DFT results

wurtzite gallium(III) nitride in P6$_{3}$mc, interstitial tantalum atom (Ta$_\text{i}$), spin-polarized, total moment 1 μB at charge state +2 and 0 μB at charge state +1, not the lowest-energy structure but a metastable one at charge state +1
functional: HSE
remark: the same atoms are lower as another defect
mass-weighted displacement ΔQ between the charge states (+2/+1): 6.35 amu^½ Å
largest displacement of an atom between the charge states (+2/+1): 0.60 Å

diamond cubic Si in Fd-3m, Ge on Si's site next to Pt on Si's site, net spin 0 μB at charge +2 and 1 μB at charge +1
functional: r²SCAN
remark: the pair isn't bound at some charges; one charge would lose its carrier to a band
mass-weighted displacement ΔQ between the charge states (+2/+1): 2.00 amu^½ Å
largest displacement of an atom between the charge states (+2/+1): 0.10 Å

monoclinic hafnia, carbon-tin pair (CO–SnHf), O site in a shell of 4 Hf, mean radius 2.20 Å, charge states -1 and -2 with net moments of 1 μB and 0 μB respectively
functional: HSE
remark: one charge is never the lowest (negative U)
mass-weighted displacement ΔQ between the charge states (-1/-2): 2.43 amu^½ Å
largest displacement of an atom between the charge states (-1/-2): 0.10 Å

HfSiO4 in I41/amd, Si on Hf's site, net spin 1 μB at charge -1 and 0 μB at charge -2
functional: HISS
mass-weighted displacement ΔQ between the charge states (-1/-2): 2.29 amu^½ Å
largest displacement of an atom between the charge states (-1/-2): 0.19 Å

HfZrO4 in Pc, Mg on Hf's site next to interstitial H, net spin 1 μB at charge 0 and 0 μB at charge -1, in a metastable form at charge 0
functional: r²SCAN
remark: one charge is never the lowest (negative U)
mass-weighted displacement ΔQ between the charge states (0/-1): 3.66 amu^½ Å
largest displacement of an atom between the charge states (0/-1): 0.55 Å

4H-silicon carbide, aluminum-fluorine pair (Al$_\text{Si}$–F$_\text{i}$), at the h site of Si, total magnetic moment 0 μ_B for q = 0 and 1 μ_B for q = -1, metastable configuration for q = 0
functional: r²SCAN
remark: one charge is never the lowest (negative U)
mass-weighted displacement ΔQ between the charge states (0/-1): 7.18 amu^½ Å
largest displacement of an atom between the charge states (0/-1): 1.48 Å

α-quartz silicon dioxide, magnesium-vacancy pair (MgSi–VO), spin-polarized, total moment 1 μB at charge state -1 and 0 μB at charge state -2, not the lowest-energy structure but a metastable one at charge state -2
functional: DD-r²SCAN
mass-weighted displacement ΔQ between the charge states (-1/-2): 3.05 amu^½ Å
largest displacement of an atom between the charge states (-1/-2): 0.37 Å

IGZO in P2/m, lithium-nitrogen pair (LiZn–NO), ordered cation arrangement, at the O site with 2 Ga and 2 Zn nearest neighbours, mean distance 1.99 Å, net magnetization 1 μB in charge state +3 and 2 μB in charge state +2, metastable structure in charge state +2
functional: r²SCAN
remark: one charge is never the lowest (negative U)
mass-weighted displacement ΔQ between the charge states (+3/+2): 3.96 amu^½ Å
largest displacement of an atom between the charge states (+3/+2): 0.32 Å

corundum (aluminum oxide), substitutional platinum on the aluminum site (PtAl), spin state with total moment 1 μB for defect charge +2 and 0 μB for defect charge +1
functional: DD-r²SCAN
mass-weighted displacement ΔQ between the charge states (+2/+1): 1.49 amu^½ Å
largest displacement of an atom between the charge states (+2/+1): 0.20 Å

m-zirconium dioxide, substitutional tantalum on the zirconium site (TaZr), spin state with total moment 0 μB for defect charge +1 and 1 μB for defect charge 0
functional: HISS
mass-weighted displacement ΔQ between the charge states (+1/0): 1.21 amu^½ Å
largest displacement of an atom between the charge states (+1/0): 0.11 Å

w-aluminum nitride, substitutional iridium on the aluminum site (IrAl), spin state with total moment 3 μB for defect charge -1 and 2 μB for defect charge -2
functional: HSE
mass-weighted displacement ΔQ between the charge states (-1/-2): 5.06 amu^½ Å
largest displacement of an atom between the charge states (-1/-2): 0.34 Å